non-crystalline InGaZnO$_4$, O atom (bonded to 1 In, 1 Ga and 1 Zn; 3.72 Å from the defect) at an O vacancy holding two H (charge +2; as one H on metal and a hydroxyl; the missing O was bonded to 1 In, 1 Ga and 1 Zn; nearest metals Ga at 1.8 Å, In at 2.4 Å, Zn at 2.5 Å, Zn at 3.0 Å and Ga at 3.6 Å) by r²SCAN (remark: not checked against measurements; a learned potential made the glass; without the cell's charged background, about 0.2 eV higher per unit of positive charge; with the core hole its sign may differ) -> initial-state ΔBE(O 1s) vs. the O mean in the defect-free film -0.43 eV, initial-state ΔBE(O 1s) vs. the same atom without the defect 0.06 eV